DFT results

Formula, Symmetry, Case, Functional, Remark, Result
Li2CaGeO4 (lithium calcium germanate), I-42m, Ni(Li), r2SCAN with HSE06 band edges, -, Ec − ε(−2/−3) 0.10 eV
trigonal Te, P3121, interstitial H, DFT-HSE06, -, Ec − ε(+1/0) 0.06 eV; Ec − ε(0/−1) 0.01 eV
BaPdS2O8, C2/m, H(i), r2SCAN with HSE06 band edges, -, Ec − ε(0/−1) 0.14 eV
VSr2N3, C2/c, "S(N), site 8f at 0.22 0.34 0.37", DD-RSH-CAM, further charges may be stable, Ec − ε(+1/0) 1.16 eV